Calculated properties

Boltzmann equation in r²SCAN, with Al's mass set to 114.8 run on Al6IrO12 (aluminum iridium oxide) in R-3, #148, temperature: 300, mass of: Al, mass: 114.8 (remark: without scattering by spins) finished: lattice thermal conductivity along b at 300 K by the Boltzmann equation in r2SCAN, with one element's mass changed = 8.10 W/(m K), lattice thermal conductivity along c at 300 K by the Boltzmann equation in r2SCAN, with one element's mass changed = 8.30 W/(m K)
Boltzmann equation in the hybrid HSE06 run on alpha-copper(II) orthovanadate, temperature: 300 finished: mean width of the phonons, as a share of their frequency, at 300 K by the Boltzmann equation in HSE06 = 1.79 %, share of the lattice thermal conductivity that is tunnelling between modes at 300 K by the Boltzmann equation in HSE06 = 4.88 %